[rVV10] SnC2N2Te2 (P-1): wavenumber of the lowest-lying optical phonon at the Brillouin zone centre (negative if imaginary) = 27.84 cm-1
[SevenNet-l3i5 (machine-learned potential)] YZnSi (I41md): wavenumber of the lowest-lying optical phonon at the Brillouin zone centre (negative if imaginary) = 72.23 cm-1